[r2SCAN with semicore states] amorphous InGaZnO4 (a-InGaZnO4), Zn atom (bonded to 3 O at 1.88 to 1.89 Å), melt-quench model no. 3, without defects (remark: such values missed their lab check; a learned potential made the glass): ⁶⁷Zn quadrupolar coupling constant C_Q = 53.2 MHz